First-principles data

compound & space group & system & functional & remark & result \\
\hline
perovskite CdSnO3 & - & (001) facet, 11.1 Å thin film & SevenNet-0 (machine-learned potential) & - & surface energy 1.05 J m-2 \\
trigonal InGaPAs & #156 & - & HSEsol & - & computed electronic band gap 1.09 eV \\
rock-salt LaSb & - & (001) facet, 6.5 Å thin film & r2SCAN+D4 & - & electron affinity χ 3.71 eV \\
IrPt3Si4 & Pm & neutral Si vacancy (site 4 of 4), 32-atom cell & DFT-PBE & - & DOS within ~0.4 eV of E_F 0.249 states/eV per atom \\
monoclinic LaYTa2O8 & #3 & neutral yttrium self-interstitial, 24-atom supercell & DFT-PBEsol & doubtful & total spin moment per cell 0.000 μB; largest local spin magnetic moment μ_spin 0.000 μB \\
fcc Sn & - & neutral oxygen interstitial, supercell size: 27 atoms, reference: pure elements & DFT-PBE & doubtful & energy of formation -1.70 eV \\
orthorhombic HfZrO4 & #59 & (010) facet, 3.6 Å thin film & MACE-MPA-0 (machine-learned potential) & - & surface energy 0.83 J m-2 \\
rhombohedral FeCo4ZnO8 & #160 & - & MACE-MPA-0 (machine-learned potential) & - & Voigt–Reuss–Hill shear modulus 57.61 GPa; isotropic Young's modulus in the Voigt–Reuss–Hill (VRH) scheme 150.8 GPa; maximum zone-centre vibrational frequency of the computational cell 584.1 cm-1; mixing enthalpy with respect to F-43m Fe5ZnO8 and F-43m Co5ZnO8 2.678 meV/atom; VRH Poisson's ratio 0.309; polycrystalline P-wave velocity 6.134 km s⁻¹ \\
MgCdSSe & P3m1 & (11-20) surface, 8.3 Å film & HSE06@PBE & - & electron affinity χ 3.64 eV \\
InYAl2N4 & P3m1 & (11-20) surface, 6.8 Å film & PBE0@PBE & - & computed electronic band gap 3.16 eV \\
orthorhombic Sn2S3Se & #26 & nanosheet, 1 monolayer & rSCAN & doubtful & electron affinity χ 5.23 eV \\
NbFeSb half-Heusler & - & - & DFT-PBE & - & cell volume per atom 17.6 Å³/atom \\
orthorhombic WMoSe4 & #51 & - & PBE+D3(BJ) & - & formation energy per atom -0.62 eV atom⁻¹ \\
orthorhombic CoTe2 & #58 & neutral carbon interstitial, 24-atom supercell & DFT-PBEsol & - & DOS within ~0.4 eV of E_F 0.685 states/eV per atom \\
HfTiC2 & R-3m & (10-10) surface, 3.6 Å film & DFT (LDA) & - & valence band maximum below the vacuum level 3.94 eV \\
GeBi2Te4 & R-3m & neutral O interstitial, 28-atom cell & rev-vdW-DF2 & - & maximum change in position of a host atom 0.605 Å \\